Calculated properties

B3PW91 gives rhombohedral Al1 Ga3 N3 P1 (space group R3m) (-1% isotropic strain within the (0001) plane) a calculated direct gap Eg,dir of 1.272 eV.
r2SCAN predicts that trigonal Hg2 Mg4 S3 Se3 (space group P3m1) has a calculated direct gap Eg,dir of 1.234 eV.
HSEsol gives LuAlH6 (space group R-3m) (on the lattice of NdAlH6) a calculated direct gap Eg,dir of 3.615 eV.
r²SCAN+D3(BJ) gives monoclinic C6H14N2 (space group P2_1/c) a calculated direct gap Eg,dir of 4.957 eV.
r²SCANh predicts that tetragonal Au1 Ga1 Hg2 Te4 (space group I-4) (remark: doubtful: the run may have ended in a false, metastable or unconverged electronic or spin state) has a calculated direct gap Eg,dir of 0.172 eV.
r2SCAN predicts that monoclinic Ag4 Ge1 S6 Si1 (space group Cm) (at p = 8 GPa) has a calculated direct gap Eg,dir of 1.253 eV.
HSE06 gives monoclinic Cd1 Cu2 Se2 Si1 Te2 (space group C2) (uniaxial strain ε = -2% along [001]) a calculated direct gap Eg,dir of 1.396 eV, a strain energy Es of 1.421 meV per atom and a longitudinal stress in uniaxial tension (+) or compression (−) of -0.829 GPa.
DSH predicts that C5H12O4 (space group I-4) has a calculated direct gap Eg,dir of 9.562 eV.
HSE06 gives tetragonal Na2 S4 Si1 Zn1 (space group I-4) (at p = 2 GPa) a calculated direct gap Eg,dir of 4.555 eV and a hole effective mass mh* harmonically averaged over directions of 0.713 m₀.
B3LYP gives BaHfAsPO8 (space group Cm) (+2.4% biaxial strain in the (100) plane) a calculated direct gap Eg,dir of 6.604 eV.
HSE12s gives In4SnSb2Se (space group I-42m) a calculated direct gap Eg,dir of 0.162 eV.
vdW-DF predicts that trigonal Ag1 F6 K1 Pt1 (space group P312) (+1% isotropic strain within the (0001) plane) has a calculated direct gap Eg,dir of 2.173 eV.
GW (G0W0@r²SCAN) gives rhombohedral Al2 Ba1 O6 Ti1 (space group R32) a calculated direct gap Eg,dir of 3.432 eV.
evGW0@PBEsol predicts that monoclinic Ca2 Cd1 Mg1 P4 Sr2 (space group Cm) (uniaxial strain ε = +2% along [100]) has a calculated direct gap Eg,dir of 2.016 eV.
HSE06+D3(BJ) gives monoclinic C3H6S (space group P2_1/c) (at p = 3 GPa) a calculated direct gap Eg,dir of 2.774 eV and a hole effective mass mh* harmonically averaged over directions of 2.205 m₀.
AM05 predicts that tetragonal As1 Bi2 O8 V1 (space group I-4) (fixed Y2VAsO8 cell) has a calculated direct gap Eg,dir of 2.202 eV.